DFT results

formula, space group, case, functional, remark, "E_f − E_f,min for H sites, Mo-rich limit bounded by zero native defect formation energy [eV]", "E_f − E_f,min for H sites, Al-rich limit bounded by zero native defect formation energy [eV]", "defect formation energy relative to the lowest-energy H site, with chemical potentials halfway between their extremes [eV]"
Mo3Al, Pm-3n, H_i, RPBE, not checked against measurements, 0.00, 0.00, 0.00